| Formula | Case | Functional | Nearest-neighbour distance from the molecule's O to surface W [Å] | Height of the precursor Mo atom above the topmost heavy atom of the undisturbed layer [Å] | q$_{Bader}$ of the adsorbed molecule [e] |
|---|---|---|---|---|---|
| bare W(110) | MoO2Br2 adsorbed on a full inhibitor layer of bis(dimethylamino)dimethylsilane (bound by SiMe2(NMe2)2 → SiC4H12N* + C2H6N*; 1.3 per nm²), 1.48 nm² cell | r2SCAN+rVV10 | 2.10 | -0.1 | -1.27 |